Calculated properties

Formula  Space group  System  Theory  Remark  Result
4H-SiC  -  complex of the Si vacancy and a F-on-C substitution, 4H polytype, charge +1, spin 1, on the hexagonal site of Si and the quasi-cubic site of C, about Cs symmetry, nucleus: Si with 4 C at 1.83 to 1.91 Å, 1.83 Å from the atom with the most spin, mean of 2 alike, the lower in isotropic coupling's size of 2 such  HSE  -  net spin within the atom's Voronoi cell 0.005 electrons; PAW-sphere s spin population of the atom -0.003 electrons; p-orbital spin population in the atom's PAW sphere -0.005 electrons; atomic d spin population ρd (PAW sphere) 0.007 electrons
c-Si  -  complex of H in an interstitial position and Pt at a substitutional site, charge 0, spin 1/2, about Cs symmetry, nucleus: Pt with 1 H at 1.62 Å and 4 Si at 2.37 to 2.38 Å, part of the defect and with the most spin  HSE  -  net spin within the atom's Voronoi cell 0.198 electrons; PAW-sphere s spin population of the atom -0.001 electrons; p-orbital spin population in the atom's PAW sphere 0.027 electrons; atomic d spin population ρd (PAW sphere) 0.051 electrons
monoclinic HfO2  -  C-on-O substitution, charge -1, spin 1/2, on the O site with 4 Hf at a mean 2.20 Å, about C1 symmetry, nucleus: Hf with 6 O at 2.05 to 2.29 Å and 1 C at 2.18 Å, 2.18 Å from the atom with the most spin  DD-PBE0 on HSE06 geometries  this charge is never the stable one  net spin within the atom's Voronoi cell 0.018 electrons
α-quartz SiO2  P3221  C on O's site next to interstitial Cu, charge +1, spin 1, about C1 symmetry, nucleus: Cu with 1 C at 1.90 Å and 3 O at 2.05 to 2.11 Å, part of the defect, 1.9 Å from the atom with the most spin  DD-PBE0 on HSE06 geometries  the ground state is unsure  net spin within the atom's Voronoi cell 0.613 electrons